Computed values

CAM-B3LYP run on Ga3Al5As8 (#6), neutral arsenic vacancy (V_As) (site 3 of 8), 32-atom host supercell finished: calculated occupied-unoccupied gap = 1.879 eV, total magnetic moment per cell = 1 μ_B, maximum spin magnetic moment on a single atom = 0.127 μ_B
HISS run on RbLi2YCl6 (#148) finished: calculated band gap E_g = 7.49 eV
PBEsol+DMFT run on TaCo2Ni (#166), (0001)-oriented surface, 12.3 Å thick layer finished: long-time d-shell moment in the paramagnet (maximum over sites) = 0.474 μ_B, maximum equal-time d-shell moment = 1.499 μ_B, quasiparticle mass enhancement = 1.667
DFT (PBEsol) run on RhNiSi4 (#166), (11-20)-oriented surface, 3.9 Å thick layer finished: surface energy γ = 1.47 J/m²
HSE06 hybrid DFT run on In7GaAs4Sb4 (#6), tellurium-for-arsenic substitution (Te_As) (site 4 of 4), 1/8 substitution (remark: doubtful: it includes the strain energy of another functional's geometry) finished: substitution energy E_sub = 0.24 eV
DFT-LDA run on WMoCr (#129), (100)-oriented surface, 7.6 Å thick layer finished: calculated band gap E_g = 0.00 eV
TM run on Ag2Al (#15), (110)-oriented surface, 8.2 Å thick layer (remark: doubtful: a label or description may not fit the structure that was computed) finished: E_vac − E_F = 4.26 eV
r2SCAN meta-GGA run on YCu4Ga2 (#139) finished: average volume per atom = 14.7 Å^3/atom